Computed values

When the reaction O-H* + MoCl5 → O-MoCl4* + HCl on aminated monoclinic HfO2(001), with 3.8 bridging NH2 and 3.8 bridging OH per nm² (1.06 nm² cell) is calculated with rev-vdW-DF2//r2SCAN+rVV10 (remark: r2SCAN+rVV10 missed its lab check on barriers; the slab has a lower form), the apparent barrier (transition state vs. separated reactants) is -0.99 eV and the largest barrier from a minimum on the path itself is 0.88 eV.